- wurtzite aluminum nitride, -0.75% [11-20] uniaxial strain: GGA-PBEsol energy difference ΔE with respect to the unstrained lattice 0.635 meV/atom, tension-positive uniaxial stress -2.332 GPa